Computed values

[optB88-vdW] FeGa2 [No. 70] (remark: doubtful: it includes the strain energy of another functional's geometry): formation energy = 0.02 eV/atom
[MACE-MPA-0 (machine-learned potential)] ordered Mg0.25Zn0.75S0.5Se0.5 [No. 160]: formation energy = -0.87 eV/atom
[r²SCAN-L] Cu2CdSnS3Se [No. 9] (remark: doubtful: it includes the strain energy of another functional's geometry): formation energy = -0.41 eV/atom
[PET-OMat-S (machine-learned potential)] Ta4Mo [No. 166]: formation energy = -0.07 eV/atom
[r²SCAN] V5RhAl2 [No. 115]: formation energy = -0.39 eV/atom
[GGA-PBEsol] Pb7Se3Te4 [No. 160]: formation energy = -0.44 eV/atom
[rVV10] yttrium oxyiodide (YOI) [No. 129]: formation energy = -3.03 eV/atom
[LDA] Au5InF8 [C2/m] (remark: doubtful: it includes the strain energy of another functional's geometry): formation energy = -0.99 eV/atom
[r²SCAN+D3(BJ)] AlBiS [No. 12]: formation energy = -0.64 eV/atom
[SevenNet-0 (machine-learned potential)] Au2In3Bi2 [No. 42] (remark: doubtful: it relaxed to a cell whose proportions differ from the given one's by over 8%): formation energy = -0.04 eV/atom
[PET-MAD-S 1.6 (machine-learned potential)] Ga2PAs [P4/mmm]: formation energy = -0.01 eV/atom
[AM05] SrSc4Ga5 [No. 123] (remark: doubtful: it includes the strain energy of another functional's geometry): formation energy = -0.58 eV/atom
[HSE06] Fe2NiIrGe8 [Immm] (remark: doubtful: it includes the strain energy of another functional's geometry): formation energy = 0.08 eV/atom
[GGA-PBEsol] Sc2ZrPd [P4/mmm]: formation energy = -0.45 eV/atom
[SCAN] ordered Hf0.5Zr0.5Se2 [No. 10] (remark: doubtful: it includes the strain energy of another functional's geometry): formation energy = -1.50 eV/atom
[HSE06] Nb3RuMo4 [No. 123]: formation energy = -0.03 eV/atom
[AM05] Hg2SiTe4 [No. 121]: formation energy = -0.14 eV/atom
[r²SCAN] TiFe3In2 [No. 123] (remark: doubtful): formation energy = 0.08 eV/atom
[GGA-PBEsol] SnMoS4 [I41md]: formation energy = -0.38 eV/atom
[MS-B86bl] VFe3 [No. 223] (remark: doubtful): formation energy = -0.09 eV/atom
[PET-MAD-S 1.6 (machine-learned potential)] Sr2LiAgP2 [Pmm2]: formation energy = -0.97 eV/atom
[N12] ordered AuAl0.5In0.5O2 [No. 166]: formation energy = -1.31 eV/atom
[SevenNet-l3i5 (machine-learned potential)] AuAsS4 [No. 15]: formation energy = 0.06 eV/atom
[TM] Hf3SnS5Se3 [P3m1] (remark: doubtful: it includes the strain energy of another functional's geometry): formation energy = -1.32 eV/atom
[SevenNet-0 (machine-learned potential)] ordered Ta3Al0.5Ga0.5 [No. 38] (remark: doubtful: it relaxed to a cell whose proportions differ from the given one's by over 8%): formation energy = -0.12 eV/atom
[MACE-MPA-0 (machine-learned potential)] GaAlAs2 [P3m1]: formation energy = -0.42 eV/atom
[r²SCAN+rVV10] In2PBi [No. 122] (remark: doubtful: it includes the strain energy of another functional's geometry): formation energy = -0.15 eV/atom
[r²SCAN] rhombohedral beta-CuCNS: formation energy = 0.08 eV/atom
[PET-OMat-S (machine-learned potential)] CoWAs2 [No. 194]: formation energy = -0.08 eV/atom
[HSE06] ordered Hg0.6Zn0.4Te [No. 166] (remark: doubtful: it includes the strain energy of another functional's geometry): formation energy = -0.12 eV/atom
[HSE06] La3Cu2Sn4 [No. 12]: formation energy = -0.76 eV/atom
[HSE06] Ta6MoW4Ru [No. 44]: formation energy = -0.23 eV/atom